First-principles data

## TiTaC2 (space group P4mm), W substituting for Ta (site 1 of 3), 1 in 12
HSE12s results
density of states within about 0.4 eV of the Fermi level: 0.216 states/eV per atom

## sodium iodate (space group Pnma, No. 62), (100) slab, 6.4 Å thick film
HSEsol results
ionization energy: 7.9 eV

## SnCu2Cl6, neutral Cu vacancy defect in a sheet, 36-atom simulation cell, with respect to the elemental phases
PET-OMat-S+D3(BJ) (machine-learned potential) results
formation energy: -0.1 eV

## In5N2P3 (space group Cm, No. 8), neutral P vacancy defect (site 3 of 3), 30-atom simulation cell, with respect to the elemental phases
PBEsol results
formation energy: 1.8 eV

## Na2KCsTe2 (space group P-3m1, No. 164), (11-20) slab, 10.7 Å thick film
r2SCAN results
surface energy: 0.3 J/m²

## MgCdSeTe (space group R3m), (11-20) surface, 8.8 Å film
HSE06 results
calculated smallest direct gap: 2.724 eV

## GaBaLiP2 (space group C2/m, No. 12)
HSE12 results
calculated band gap: 1.4 eV

## Fe9Al2In10 (space group C2)
HSE06 results
remark: doubtful: it includes the strain energy of another functional's geometry
formation energy: 0.1 eV per atom

## Ga2ZnCuLa (space group I-4m2, No. 119), Li at the Cu position, 1/5 substitution
HSE06 results
density of states within about 0.4 eV of the Fermi level: 0.332 states/eV per atom

## GaIn3S4Te2 (space group Cm, No. 8), Cl at the S position (site 4 of 4), 1/12 substitution
r2SCAN results
lattice constant a: 13.74 Å
lattice constant b: 4.100 Å
lattice constant c: 11.97 Å
mean distance from the doped site to its 2 nearest neighbours: 2.481 Å
change in volume per atom: 2.108 %

## BaIrRhB2 (space group I-4m2)
r2SCAN results
lattice constant a: 3.922 Å
lattice constant c: 11.46 Å

## TlHClBr (space group Cm, No. 8), (010) slab, 15.0 Å thick film
HISS results
calculated band gap: 4.7 eV